{"formula": "Sr2Cu3ZnAs4", "sg": "P-4m2", "xc": "r2SCAN meta-GGA", "states at the Fermi level [per eV per atom]": 0.14}
{"formula": "Hf3VTe8", "sg": "R-3m", "xc": "r2SCAN+rVV10", "site moments (V) [μB]": 1.93}
{"formula": "BaCa2Pt9", "sg": "R-3m", "xc": "r2SCAN meta-GGA", "interband ε2 (3 eV)": 12, "interband ε2 (5 eV)": 5.7}
{"formula": "SrNi3Pd4O12", "sg": "Im-3", "xc": "r2SCAN+U", "colour CIELAB (L*)": 67, "colour CIELAB (a*)": 5, "colour CIELAB (b*)": -5, "colour CIELAB (C*)": 7}